formula	symmetry	case	method	remark	result
HZO (HfZrO<sub>4</sub>)	Pc	nearest-neighbor Ti<sub>Hf</sub>–La<sub>Hf</sub> pair, polar orthorhombic phase, Hf and Zr in alternate (001) planes, charge 0, spin 1/2, about C1 symmetry, nucleus: La with 8 O at 2.21 to 3.00 Å, part of the defect, 4.7 Å from the atom with the most spin	DD-PBE0 on HSE06 geometries	a lower, rearranged state exists	net spin on the atom (in its Voronoi cell) 0.006 electrons
HfO2	Pca21	Sc on Hf's site next to a vacancy of O, charge +2, spin 1/2, on the O site with 3 Hf at a mean 2.10 Å, about C1 symmetry, nucleus: Hf with 7 O at 2.09 to 2.20 Å, 2.15 Å from the atom with the most spin	DD-PBE0 on HSE06 geometries	the electron may be partly the host's own	net spin on the atom (in its Voronoi cell) -0.011 electrons
3C-SiC	F-43m	Fe on Si's site, 3C polytype, charge +2, spin 1, about Td symmetry, nucleus: C with 1 Fe at 1.91 Å and 3 Si at 1.92 Å, 1.91 Å from the atom with the most spin, mean of 4 alike	r2SCAN on HSE06 geometries	may be spin-contaminated	net spin on the atom (in its Voronoi cell) -0.064 electrons
wurtzite aluminum nitride	P6<sub>3</sub>mc	point defect Se<sub>N</sub>, charge 0, spin 1/2, about Cs symmetry, nucleus: Al with 3 N at 1.88 to 1.89 Å, 1 Se at 2.36 Å and 2 Al at 2.62 to 2.64 Å, with the most spin	DD-PBE0 on HSE06 geometries	-	net spin on the atom (in its Voronoi cell) 0.290 electrons
diamond cubic silicon	-	nearest-neighbor Co<sub>i</sub>–Zn<sub>Si</sub> pair, charge -1, spin 1, about C3v symmetry, nucleus: Si with 3 Si at 2.34 Å, 1 Zn at 2.43 Å and 1 Co at 2.65 Å, 2.65 Å from the atom with the most spin, mean of 3 alike	r2SCAN on HSE06 geometries	-	net spin on the atom (in its Voronoi cell) 0.031 electrons
hexagonal La2O3	P-3m1	Al on La's site next to Y on La's site, charge +1, spin 1/2, about C1 symmetry, nucleus: La with 7 O at 2.35 to 2.69 Å, 2.6 Å from the atom with the most spin	HSE06 hybrid DFT	a lower, rearranged state exists	net spin on the atom (in its Voronoi cell) -0.005 electrons; net p spin on the atom (in its PAW sphere) 0.001 electrons; net d spin on the atom (in its PAW sphere) -0.005 electrons